## ScInGeSiO7 [P1]
r²SCAN results
remark: doubtful: it includes the strain energy of another functional's geometry
enthalpy of mixing ΔH_mix from the Cm end members Sc2GeSiO7 and In2GeSiO7: 2.125 meV atom⁻¹

## In4GaSbAs4 [Imm2]
MACE-MPA-0+D3(BJ) (machine-learned potential) results
formation energy: -0.17 eV atom⁻¹

## 3C-GeC, P on the Ge site, sublattice concentration 1/16
HSE results
theoretical max. energy gap near E_F: 2.268 eV
theoretical highest occupied to lowest unoccupied eigenvalue gap: 0.000 eV

## Cd3SeTe2 [Imm2], (010) facet, 13.5 Å thick film
PBEsol+D3(BJ) results
remark: doubtful: it includes the strain energy of another functional's geometry
surface formation energy: 0.54 J/m^2

## In2Ga2AlP5 [Cm], neutral Cu interstitial defect, 30-site supercell, all Δμ = 0 relative to the elemental phases
DFT-LDA results
remark: doubtful: it includes the strain energy of another functional's geometry
defect formation energy: 1.73 eV

## Al2Cu [P-3m1]
GGA-PBEsol results
lattice constant a: 2.849 Å
cell parameter along the c axis: 6.141 Å

## CoCuSbAs [P3m1]
MACE-MPA-0 (machine-learned potential) results
softest optical mode frequency at q = 0 (negative if unstable): 84.76 cm-1

## rutile NiF2, Au on the Ni site, sublattice concentration 1/8
GGA-PBEsol results
remark: not the ground state
net spin magnetization integrated over the cell: 13 Bohr magnetons
largest atomic spin magnetic moment: 1.694 Bohr magnetons

## MgSiP2 [Pna21], (010) facet, 12.1 Å thick film
HSE results
theoretical minimum vertical band gap: 2.530 eV
expt.: bulk MgSiP2 (chalcopyrite, I-42d): band gap 2.03 eV (298 K, pseudodirect, E perpendicular to c, photoconductivity)

## Zr2N [P42/mnm], (001) facet, 8.2 Å thick film
GGA-PBEsol results
D(E) averaged from about 0.2 eV below to about 0.2 eV above E_F: 0.873 states/eV per atom

## Hg7SeSTe5 [Cm]
DFT-LDA results
enthalpy of mixing ΔH_mix from the Cm end members Hg7S2Te5 and Hg7Se2Te5: 0.063 meV atom⁻¹

## Co3NiSi4 [R3]
GGA-PBE results
lattice constant a: 6.277 Å
cell parameter along the c axis: 7.729 Å